Simulation summary

According to r2SCAN meta-GGA, a Cl$_{O}$ center (next to 2 B) in okayamalite (B$_{2}$Ca$_{2}$O$_{7}$Si) (1 of 28 replaced) has a lattice constant a of 7.232 angstrom, a lattice constant c of 4.896 angstrom, a mean dopant–neighbour distance over the 2 closest atoms of 2.057 angstrom and a relative variation of the volume per atom of 5.559 %. According to AM05, Bi$_{2}$CdMg$_{3}$Sb$_{2}$Sr$_{2}$ (Cm, #8) has an orientationally averaged effective hole mass (harmonic average) of 0.130 m0.